Simulation summary

crystal & case & functional & remark & mean bond length ⟨r⟩ of the stretching bonds [Å] \\
\hline
(101) surface of α-cristobalite SiO2 with 4.9 Q³ silanols/nm² & band of the Si-O stretch of O bonded to Al and Si (mixed with the Al-O stretch of O bonded to Al and Si; one mode per cell) at the reacting site before the step Al-O-H* + Hf(NMe2)4 → Al-O-Hf(NMe2)3* + HNMe2 (earlier: AlMe3 monomer binds at O-H and loses Me as CH4, then H2O replaces the grafted group's Me with OH, releasing CH4 (twice)), 1.6 nm² surface cell & rev-vdW-DF2 & - & 1.600 \\
bare Ru(0001) surface & band of the antisymmetric C-H stretch of CH3 bonded to Si (2 modes per cell) at the reacting site after the step SiHMe3 → SiMe3* + H*, 1.0 nm² surface cell & DFT-PBEsol & the product may have lower forms & 1.103 \\